At the r²SCAN level, an O atom (bonded to 3 Ga; 3.84 Å from the defect) at an O vacancy holding one H (charge +1; as H on metal; the missing O was bonded to 3 Ga; nearest metals Ga at 1.9 Å, Ga at 2.2 Å, Ga at 2.6 Å, Ga at 2.7 Å and Ga at 2.9 Å) in amorphous Ga2O3 (remark: such values missed their lab check; a learned potential made the glass) shows a ¹⁷O C_Q of 5.21 MHz and a η (EFG) of 0.17.
At the r2SCAN on r2SCAN+rVV10 geometries level, a surface Ge atom (bonded to 3 Ge, and to Hf of the adsorbate; 0.4 Å below the adsorbate-free surface's top heavy atom) beside intact adsorbed HfCp(NMe2)3 on p(2×2) asymmetric-dimer reconstruction of clean Ge(100) (adsorbed at a surface density of 0.78 × 10¹⁴ per cm²) (remark: partly dissociated, with a bond stretched by over 18%) shows a net Bader charge of the germanium atom in the ground state of -0.30 e and a Bader charge on Ge in the core-hole state, including the charge of the hole of -0.54 e.
At the harmonic transition-state theory on rev-vdW-DF2 level, the surface reaction AlH$_{2}$(CH$_{3}$)* → AlH$_{2}$* + CH$_{3}$* on θ-phase CuAl$_{2}$(101) (Al/Cu termination) (remark: this method missed its lab check on barriers) shows a log10(k$_{f}$/s⁻¹) at 200 °C of 6.6, a log10(k$_{f}$/s⁻¹) at 300 °C of 7.6, a log10(k$_{f}$/s⁻¹) at 400 °C of 8.4, a lg(k$_{rev}$/s⁻¹) at 300 °C, site-normalised, unit coverages of 9.2 and a log10 of the reaction probability per incident gas molecule at 300 °C of 0.0.
According to RPBE//rev-vdW-DF2, the reaction cyclo[CH2CH2CH2CHCH]* → cyclo[CH2CH2CHCHCH]* + H* on Al-terminated NiAl(100) (remark: not checked against measurements) has an energy change of the surface reaction, each species adsorbed on its own of -0.14 eV.
At the rev-vdW-DF2 level, cyclic surface species [C(CHC)CCHCHCH] on the Al termination of Ni$_{2}$Al$_{3}$(10-11) shows an adsorbate net charge from Bader charge analysis of -3.49 e, a ΔΦ upon adsorption (1 adsorbate per 1.21 nm²) of 0.14 eV and a harmonic ν$_{max}$ of the adsorbate of 3111 cm⁻¹.
At the r2SCAN on HSE06 geometries level, Sn on Hf's site next to Zr on Hf's site in monoclinic HfO2 [P21/c] (charge -1, spin 1/2, about C1 symmetry, nucleus: O with 3 Hf at 2.12 to 2.19 Å and 1 Sn at 2.31 Å, 2.31 Å from the atom with the most spin) (remark: this charge is never the stable one) shows a quadrupolar coupling constant χ of oxygen-17 of -0.87 MHz and a ∫(ρ↑ − ρ↓) dV over the atom's Voronoi cell of 0.091 electrons.
According to ωB97M-V/SMD//B3LYP-D4, the reaction intermediate for Zr–O bond cleavage by F⁻ in Zr(OH)$_{3}$-OZr(OH)$_{3}$ (ZrO$_{2}$ cluster model) in aqueous solution (6 further explicit waters, etchant at 1 mol/L, a path on which the metal first binds the new group; at this point: with the bond whole and a new group other than water on the metal) has a Wiberg bond index of the Zr–O bond to the leaving group of 0.48, an intrinsic atomic orbital (IAO) charge on the Zr center of 1.76 e, a leaving O atom charge (IAO) of -0.83 e and a bond order (Wiberg) of the new Zr–F linkage of 0.63.
At the r2SCAN on r2SCAN+rVV10 geometries level, a free-standing (0001) film of 10 cation layers cut from wurtzite (P63mc) ZnO (2×2 cell, with 2 × (OH⁻ added on the positive face and H⁺ added on the negative face) per 36 Å² cell) (remark: not checked against measurements; sensitive to the arrangement of H) shows a vacuum-level shift on going from the negatively to the positively polarised face of -0.06 eV.
According to r2SCAN-D4/SMD//B3LYP-D4, the aqueous cleavage of the Si-N bond of Si(NH2)3-NH2 (a cluster model of silicon nitride) by HF (no further explicit waters, etchant at 1 mol/L, associative path) (remark: this method missed its lab check; ωB97M-V's Si-N barriers are far below those from measured etch rates) has an effective activation Gibbs energy at 25 °C (maximum rise above the lowest preceding minimum, reactants included) of 39.5 kJ mol⁻¹ and a log₁₀(k$_{TST}$/s⁻¹) per bond (25 °C, [etchant] = 1 M) of 5.9.
At the r²SCAN level, cleavage on the (100) plane of CdSe [F-43m] (fracture surfaces ending in Se and Cd layers respectively, originally 1.53 Å apart) shows a maximum atomic moment m$_{max}$ at a rigid cleavage opening of 1.9 Å of 0.24 μ_B, a maximum atomic moment m$_{max}$ at a rigid cleavage opening of 2.6 Å of 0.38 μ_B and a maximum atomic moment m$_{max}$ at a rigid cleavage opening of 3.6 Å of 0.45 μ_B.
According to r²SCAN, a Ga atom (with a share of the trapped electrons; neighbours O at 1.84, 1.89 and 1.96 Å; nearest metal Zn at 2.52 Å; 1.59 Å from the defect) at an O vacancy holding one H (charge -1; as H on metal; the missing O was bonded to 1 Ga and 2 Zn; nearest metals Zn at 1.4 Å, Ga at 1.6 Å, Zn at 2.3 Å, Zn at 3.2 Å and Zn at 3.3 Å) in Ga-Zn-O in the amorphous phase (Ga:Zn at. ratio 1:2) (remark: a learned potential made the glass; metals trap two of the electrons, and in HSE06 such forms are almost never as stable as charge +1) has a Δn$_{s}$ in the atomic sphere relative to the same atom without the defect of 0.10.
According to r²SCAN, an O atom (bonded to 1 Ga and 3 Zn; 2.67 Å from the defect) at an O vacancy with one H 2.9 Å away (charge -1; as H on metal; the missing O was bonded to 1 Ga and 2 Zn; the metals nearest to the vacant site are Ga at 1.5 Å, Zn at 1.7 Å, Zn at 1.8 Å, Zn at 2.7 Å and Ga at 3.3 Å) in amorphous indium gallium zinc oxide with an atomic ratio of In:Ga:Zn = 1:3:6 (remark: such values missed their lab check; a learned potential made the glass; metals trap two of the electrons, and in HSE06 such forms are almost never as stable as charge +1) has a ¹⁷O C_Q of 3.51 MHz and a η (EFG) of 0.61.
According to HSE06 + one-dimensional multiphonon theory, a Mg-on-Sn substitution in tetragonal rutile SnO$_{2}$ (total magnetic moment 1 μB for q = -1 and 0 μB for q = -2) (remark: other routes probably dominate; such values missed their lab check badly, and real capture can be far faster) has an electron capture cross section by direct multiphonon emission at room temperature for the defect in charge state -1 of 1.9e-21 cm², an electron capture cross section by direct multiphonon emission at 150 K for the defect in charge state -1 of 6.4e-22 cm², an electron capture cross section by direct multiphonon emission at 450 K for the defect in charge state -1 of 2.9e-21 cm², an electron capture coefficient C$_{n}$ at room temperature by direct multiphonon capture, initial charge state -1 of 4.6e-14 cm³/s and an activation energy of the electron capture cross-section near 300 K, charge state -1 of 0.03 eV.
At the PBEsol (partly with r2SCAN force constants) + T-matrix and Boltzmann transport level, C on Zn's site in ZnTe [F-43m] (neutral, 1e20 defects/cm³) (remark: the same calculation in r2SCAN missed its lab check; from a small supercell, whose images affect the defect strongly) shows a k$_{L}$ (T = 300 K, boundary scattering length 20 nm) of 2.38 W/(m K), a k$_{L}$ (T = 300 K, boundary scattering length 100 nm) of 4.48 W/(m K) and a k$_{L}$ (T = 300 K, boundary scattering length 1000 nm) of 7.88 W/(m K).
According to GGA-PBEsol, the band of the bend of CH bonded to two C (the 3rd highest in wavenumber of 9 such; 2 modes per cell) at the reacting site after the step O-H* + SiPh(OMe)3 → O-SiPh(OMe)2* + MeOH on hydroxylated α-Al$_{2}$O$_{3}$(0001) surface with 15.3 bridging OH groups per nm² (lateral cell size 1.4 nm²) (remark: not checked against measurements; the product may have lower forms) has an infrared intensity I$_{⊥}$ (per cell, field perpendicular to the surface plane) of 11 km/mol.
According to GGA-PBEsol, rock-salt CaO with 8 Zn for Ca in 16 formula units (one quasi-random cell, stress-free, space group P1, pseudocubic axes a ≤ b ≤ c) (remark: the same calculation in PBEsol on the r2SCAN+rVV10 structure missed its lab check) has an optical relative permittivity parallel to a of 4.51, a bb component of the electronic dielectric tensor of 4.43 and a high-frequency dielectric constant along c of 4.39.